Crystal & System & Method & Remark & Desorption energy of the gaseous product [eV] \\
\hline
OH-covered amorphous SiO2 (4.1 nm⁻²) & etch step (*O)SiF3 + HCl(g) → *OH + SiClF3(g) (HCl breaking the last Si-O back bond; once the site has reacted with 2 HF), Si site with initial d(Si–F) = 1.56, 1.57, 1.57 Å and d(Si–O) = 1.60 Å, 1.45 nm² supercell & ωB97M-V//r²SCAN+rVV10 & not checked against measurements; a better way to the gas may need less; one patch of a glass that a learned potential made; one site of one small amorphous model; the surface is metastable, as it has a lower form & 0.40 \\
Si(111) with one H bonded to every outermost Si atom & etch step (*Si)SiCl3 + HCl(g) → *SiH + SiCl4(g) (HCl breaking the last Si-Si back bond; once the site has reacted with 2 HCl), lateral cell area of 1.15 nm² & rev-vdW-DF2//r²SCAN+rVV10 & not checked against measurements; a better way to the gas may need less; other bonds change too; the product probably lies well above its usual form & 0.34 \\
β-Si3N4(0001) bearing 6.0 NH2 groups and 6.0 NH groups per nm² & reaction N-H* + Hf(NEt2)4 → N-Hf(NEt2)3* + HNEt2 (first ligand exchange), 1.50 nm² slab cell & ωB97M-V//r²SCAN+rVV10 & not checked against measurements; includes a rearrangement after desorption & -0.47 \\
Cl-passivated Si(001)-(2×1) & reaction P(SiH3)3(g) + Cl* → P(SiH3)2* + SiH3Cl(g) (exchange with a surface group; the two bonds swap partners) at a surface Ge atom next to Si, 2.36 nm² slab cell & HSE06-D3(BJ)//r²SCAN+rVV10 & not checked against measurements; includes a rearrangement after desorption & -0.21 \\